Simulation summary

NbPt5 (Cmmm) by DFT-r2SCAN => elastic constant (C44) 85.8 GPa, elastic constant (C55) 125 GPa, elastic constant (C66) 109 GPa
CaNi2F6 (P-31m) by r2SCAN+U => effective density of valence states at 300 K 3.5e+21 per cm³, distance to the next valence band of its spin 0.00 eV, distance to the valence top of the other spin 0.01 eV
potassium sulfamate (Pbcm) by DFT-r2SCAN => calculated least direct gap 6.17 eV
BaAg2Zn2 (P-1) by DFT-r2SCAN => resistivity times mean free path along worst axis 25.8 ×10⁻¹⁶ Ω m²
Ba2YScS5 (Cmc2_1) by r2SCAN+rVV10 => gap slope with pressure -57.1 meV/GPa, calculated gap slope with log volume 2.95 eV, calculated least direct gap slope with log volume 2.38 eV, hydrostatic bulk modulus 51.6 GPa
W2Mn3Si (P6_3/mmc) by DFT-r2SCAN => volume 12.7 Å³/atom
copper sulfate (C2/c) by DFT-r2SCAN => hole mass (along b) 4.5 m_e, hole mass (along c) 6.0 m_e, hole mass (normal to the bc plane) 13 m_e
stannite Ag2CdGeSe4 by r2SCAN+rVV10 shifted to the HSE06 gap => refractive index at long wavelengths 2.84, electronic permittivity 8.05, refractive index at 589 nm 3.05, birefringence at long wavelengths 0.067, birefringence at 589 nm 0.222, onset of direct absorption at 1 per μm 0.89 eV
MgZn3F8 (Cm) by DFT-r2SCAN => elastic constant (C11) 119 GPa, elastic constant (C12) 65.8 GPa, elastic constant (C13) 67.8 GPa, elastic constant (C22) 133 GPa, elastic constant (C23) 65.7 GPa, elastic constant (C33) 163 GPa
Ba3Fe2RuO9 (P-3m1) by r2SCAN+U => formation energy -2.24 eV/atom
Nb2Cu3Al (P6_3/mmc) by DFT-r2SCAN => formation energy -0.15 eV/atom
RbCuUTe3 (Cmcm) by r2SCAN+rVV10 => distance to the next valence band of its spin 0.00 eV
CrRh (C2/m) by DFT-r2SCAN => volume 13.6 Å³/atom
Mg2InN (P6_3/mmc) by DFT-r2SCAN => elastic constant (C11) 169 GPa, elastic constant (C12) 57.4 GPa, elastic constant (C13) 15.6 GPa, elastic constant (C33) 107 GPa, elastic constant (C44) 4.0 GPa
Hf3CuAu2Al3 (P-62m) by DFT-r2SCAN => permittivity at 633 nm (ε1) 4.8, permittivity at 633 nm (ε2) 23
BaRhPuS3 (Cmcm) by DFT-r2SCAN => mean Bader charge (Ba) 1.45 e, mean Bader charge (Rh) 0.00 e, mean Bader charge (Pu) 1.77 e, mean Bader charge (S) -1.08 e
Cs3AgMg2Br8 (P-3m1) by r2SCAN+rVV10 => electron mass (in the ab plane) 0.38 m_e, electron mass (along c) 0.54 m_e
La3Ru2Sn2 (Immm) by DFT-r2SCAN => interband ε2 (3 eV) 13, interband ε2 (5 eV) 6.5
V12NiSn3 (Pmmm) by DFT-r2SCAN => electrons per atom (filled shells, V 3d) 4.0, band centre from the Fermi level (filled shells, V 3d) -1.56 eV, electrons per atom (filled shells, Ni 3d) 8.7, band centre from the Fermi level (filled shells, Ni 3d) -2.27 eV, electrons per atom (filled shells, Sn 5s) 1.3, band centre from the Fermi level (filled shells, Sn 5s) -8.69 eV
C12H19Cl3O3Si2 (P-1) by r2SCAN + spin-orbit coupling => valence spin splitting 0.00 meV, valence spin splitting coefficient α 0.00 eV Å, conduction spin splitting 0.00 meV, conduction spin splitting coefficient α 0.00 eV Å
BaSnV2O8 (P-3) by DFT-HSE06 => calculated band gap 4.95 eV
CrCo2InC (P4/mmm) by DFT-r2SCAN => electrons per atom (filled shells, In 5p) 2.4, band centre from the Fermi level (filled shells, In 5p) -3.77 eV, electrons per atom (filled shells, C 2p) 3.4, band centre from the Fermi level (filled shells, C 2p) -5.28 eV
Ba3Pa2PuAs6 (C2/m) by r2SCAN+rVV10 => formation energy -1.37 eV/atom
MnScSn2Te5 (Cmc2_1) by r2SCAN+rVV10 => sizes of spin moments (with spin-orbit coupling, Mn) 4.13 μB, net spin moment (with spin-orbit coupling) 4.40 μB per formula unit
Hf4PdGa (P4/mcc) by DFT-r2SCAN => nearest neighbours (Ga–Ga) 2.66 Å, nearest neighbours (Pd–Pd) 2.66 Å, nearest neighbours (Hf–Pd) 2.84 Å
C8H8Br2O (P2_1) by r2SCAN+rVV10 shifted to the HSE06 gap => onset of direct absorption at 1 per μm 4.64 eV, calculated onset above band gap 0.02 eV, onset of direct absorption at 10 per μm 4.70 eV, direct absorption at 589 nm 0.00 per μm, efficiency of an ideal solar cell 0.5 μm thick by direct absorption 0.0 %
Ti3C (Immm) by DFT-r2SCAN => mean Bader basin volume (Ti) 14.5 Å³, mean Bader basin volume (C) 14.9 Å³
MnO(PO4) (C2/c) by r2SCAN+U => volume 11.0 Å³/atom
Sr2La3CuFe4O15 (R-3m) by DFT-HSE06 => sizes of the largest moments within atomic spheres (Fe) 3.72 μB, sizes of the largest moments within atomic spheres (Cu) 0.96 μB, sizes of the largest moments within atomic spheres (O) 0.10 μB
Ce4AsS3 (I4/mmm) by DFT-r2SCAN => formation energy -2.21 eV/atom
YInGa2S6 (C2/c) by DFT-r2SCAN => electron effective mass 0.32 m_e
La3ZnN (P4/mbm) by r2SCAN+rVV10 => nearest neighbours (La–N) 2.54 Å, nearest neighbours (La–Zn) 3.25 Å